First-principles data

With r²SCAN+rVV10, we obtain for a P6_3/m Ba4Ta2O9 (0001)/F-43m GaN (111)A junction an ideal work of separation of 1.34 J m⁻², a shortest film–substrate distance of 2.06 Å and an interface dipole potential of -3.54 eV.

Calculations on a Fm-3m ScN (100)/Immm LiC (101) junction with r²SCAN+rVV10 yield an ideal work of separation of 0.79 J m⁻², a shortest film–substrate distance of 2.05 Å and an interface dipole potential of 0.57 eV.